| Compound | System | Theory | Remark | Isotropic ²⁷Al hyperfine coupling a [MHz] | Axial ²⁷Al hyperfine coupling b (A∥ = a + 2b) [MHz] |
|---|---|---|---|---|---|
| alpha-alumina | point defect Fe(Al), charge -2, spin 3/2, about C3 symmetry, nucleus: Al with 6 O at 1.89 to 1.93 Å, 2.77 Å from the atom with the most spin | DD-PBE0 on HSE06 geometries | the isotropic part lacks core polarization | -0.85 | 0.91 |
| aluminum nitride (AlN) | point defect Ge(N), charge 0, spin 1/2, about C1 symmetry, nucleus: Al with 3 N at 1.85 to 1.88 Å and 1 Ge at 2.28 Å, 2.28 Å from the atom with the most spin | PBEsol on HSE06 geometries | the isotropic part lacks core polarization | 91.2 | 15.9 |